Relaxed structures from a DFT study of the gas-phase ligand exchange Ta(CH3O)5 + SiH3N(CH3)2 → Ta(N(CH3)2)(CH3O)4 + SiH3OCH3

They can include metastable forms and fragments. Learned potentials proposed many of the starting structures.

A free molecule (6 C, 18 H, 1 N, 4 O and 1 Ta atoms, singlet), relaxed in ωB97X-D3(BJ):
30
pbc="F F F"
Ta 0.216 -0.068 0.031
C -2.415 1.349 0.7
H -3.319 0.81 1.042
H -1.804 1.598 1.575
H -2.749 2.292 0.228
N -1.657 0.539 -0.246
C -2.46 0.236 -1.424
H -3.386 -0.298 -1.139
H -2.76 1.165 -1.946
H -1.9 -0.393 -2.125
C 1.073 -0.985 -2.865
H 1.607 -1.947 -2.961
H 1.809 -0.163 -2.895
H 0.389 -0.883 -3.726
O 0.351 -0.94 -1.668
C 0.492 -3.112 0.477
H 0.505 -3.18 -0.625
H 1.401 -3.597 0.874
H -0.386 -3.666 0.852
O 0.437 -1.775 0.903
C 0.636 0.43 3.119
H -0.184 0.812 3.753
H 0.723 -0.661 3.27
H 1.574 0.913 3.443
O 0.375 0.71 1.774
C 2.31 2.201 -0.061
H 2.057 3.128 -0.604
H 2.069 2.343 1.007
H 3.396 2.029 -0.161
O 1.6 1.116 -0.601

An intermediate (7 C, 24 H, 1 N, 5 O, 1 Si and 1 Ta atoms, singlet), relaxed in ωB97X-D3(BJ):
39
pbc="F F F"
Ta -0.082 -0.192 0.764
C -2.38 0.155 -1.398
H -2.978 -0.536 -0.784
H -2.724 1.188 -1.212
H -2.542 -0.079 -2.464
O -1.013 0.016 -1.09
C -0.598 3.007 0.761
H 0.103 3.578 0.128
H -1.58 3.004 0.257
H -0.699 3.532 1.726
O -0.132 1.708 0.964
C -0.978 -2.962 -0.248
H -1.132 -2.661 -1.301
H -0.573 -3.988 -0.231
H -1.962 -2.964 0.257
O -0.103 -2.083 0.398
C 2.175 -1.508 2.427
H 2.14 -1.582 3.527
H 3.219 -1.311 2.128
H 1.85 -2.469 1.991
O 1.342 -0.466 1.994
C -2.703 0.52 2.219
H -3.425 0.834 1.444
H -3.264 0.024 3.029
H -2.219 1.423 2.629
O -1.758 -0.369 1.685
C 2.458 1.129 -0.56
H 3.125 1.314 -1.417
H 2.001 2.077 -0.252
H 3.044 0.739 0.286
N 1.406 0.159 -0.922
C 2.053 -1.084 -1.397
H 2.71 -0.865 -2.257
H 2.654 -1.53 -0.591
H 1.292 -1.812 -1.702
Si 0.331 0.795 -2.288
H -0.247 -0.118 -3.318
H -0.34 2.109 -2.083
H 1.531 1.271 -3.099

An intermediate (7 C, 24 H, 1 N, 5 O, 1 Si and 1 Ta atoms, singlet), relaxed in ωB97X-D3(BJ):
39
pbc="F F F"
Ta 0.55 0.513 0.186
C -0.227 2.905 -1.701
H -0.42 3.957 -1.429
H -1.031 2.566 -2.377
H 0.738 2.848 -2.235
O -0.186 2.112 -0.55
C 3.403 0.206 -0.954
H 3.612 -0.471 -0.107
H 3.431 -0.382 -1.889
H 4.203 0.964 -1.004
O 2.16 0.839 -0.807
C 1.097 0.685 3.236
H 1.911 1.285 3.675
H 1.413 -0.372 3.187
H 0.215 0.766 3.896
O 0.791 1.165 1.955
C 1.397 -2.507 0.26
H 0.619 -2.753 -0.485
H 2.383 -2.613 -0.227
H 1.343 -3.244 1.081
O 1.222 -1.213 0.758
C 0.081 -0.711 -2.678
H -0.584 -1.421 -3.201
H 0.062 0.253 -3.214
H 1.109 -1.107 -2.702
O -0.353 -0.563 -1.346
C -2.332 1 1.351
H -1.86 1.249 2.313
H -2.304 1.892 0.712
H -3.38 0.707 1.52
N -1.586 -0.098 0.703
C -1.677 -1.302 1.555
H -2.735 -1.571 1.72
H -1.166 -2.145 1.077
H -1.2 -1.114 2.529
Si -2.293 -0.51 -0.954
H -2.394 0.589 -1.952
H -3.724 -0.493 -0.431
H -2.288 -1.91 -1.471
